Computed values

CoPdB2 (cobalt palladium boride) in Pmc21, #26
functional: HSE06 hybrid DFT
remark: doubtful: it includes the strain energy of another functional's geometry
E_f: 0.03 eV/atom

Cu-Sn compound Cu6Sn in R-3m, #166, +1.5% biaxial strain in the (10-10) plane
functional: DFT (PBEsol)
computed E_gap: 0.00 eV

Ru3CuPtNi7 in Pmmm
functional: DFT (PBEsol)
K0: 258 GPa

Ga4BPAs4 in Imm2, #44, -1% biaxial strain in the (100) plane
functional: HSE06 hybrid DFT
computed E_gap: 1.00 eV

CoMoAs2 (cobalt molybdenum arsenide) in P63/mmc, #194
functional: r2SCAN meta-GGA
density: 8.538 g cm⁻³
nearest-neighbor distance averaged over all atoms: 2.408 Å
lattice parameter a: 3.443 Å
c-axis lattice parameter: 11.55 Å
average distance from the Mo site to its 8 nearest neighbors: 2.646 Å

CoPt3Pd4 in C2/m, on the lattice of CoPt3Ni4
functional: DFT (PBEsol)
net magnetic moment μ: 0.38 μB/atom

Ca2NdRuO6 in Fm-3m
functional: PBEsol+DMFT
remark: 4f levels left out
computed E_gap: 1.36 eV

HfZrSe2Te2 in P-3m1, #164, +1% biaxial strain in the (0001) plane
functional: r²SCAN+D3(BJ)
strain along the (0001) plane normal: -0.546 %